Calculated properties

compound  space group  case  functional  result
Zn16Se15Br  Cm, monoclinic  -  DFT (PBEsol)  crystal density 5.24 g/cm^3; decomposition energy (negative if stable) 55 meV per atom; total DOS at the Fermi energy 0.12 per eV per atom
LiNO3  R-3c, rhombohedral  -  HSE06 hybrid DFT  calculated Eg^dir 5.58 eV
(0 0 1)-oriented BaSnO2 surface  C2/c, monoclinic  -  r2SCAN meta-GGA  E_surf 0.21 J/m^2
Co13Ga3  Amm2, orthorhombic  dilute Hg impurity  r2SCAN meta-GGA  solution energy of Hg 1.73 eV; Hg solution enthalpy at saturation 1.73 eV; volume change per Hg solute atom 10.6 Å3